Computed values

With r2SCAN0, we obtain for Ga4As3Bi in P-43m a calculated band gap of 1.2 eV.
Calculations on HfSnSe2Te2 in P3m1 with LDA yield a calculated band gap of 0.0 eV.
With HSE06, we obtain for Na2PbGeSe4 in Cm (+1.5% biaxial strain parallel to (010)) a calculated band gap of 2.1 eV.
With HSE06, we obtain for Pt2Ag3 in Immm a calculated band gap of 0.0 eV.
Calculations on Rb3OI in Pm-3m with HISS+SOC yield a calculated band gap of 2.3 eV.
Calculations on GaAl2BP4 in Amm2 with LAK yield a calculated band gap of 1.5 eV.
Calculations on PbTe in P63/mmc (+2.4% biaxial strain in the (11-20) plane, other dimensions held) with HSE06 yield a calculated band gap of 0.6 eV. Experiment gives unstrained PbTe (phase not stated) a band gap of 0.29 eV (298 K, direct, at L, optical absorption).
Calculations on Ir4NiSi2 in R-3m with PBEsol yield a calculated band gap of 0.0 eV.